compound & space group & case & method & result \\
\hline
Mn$_{2}$CoSn & No. 216 & -2% biaxial strain in the (111) plane & PBEsol+SOC & density of states within about 0.2 eV of the Fermi energy 1.302 states/eV per atom; largest magnitude of the atomic orbital moment μ$_{L}$ 0.067 μ_B \\
Ti3AuN & Pm-3m & - & r2SCAN & formation energy -1.15 eV per atom \\
AgInGeTe2S2 & C2 & - & PET-OMat-S (machine-learned potential) & polycrystalline transverse sound velocity 1.652 km/s; elastic Debye temperature θ$_{D}$ 175.8 K \\
SnZr$_{2}$S$_{3}$Se$_{3}$ & No. 156 & - & vdW-DF3-opt2 & calculated electronic band gap 0.45 eV \\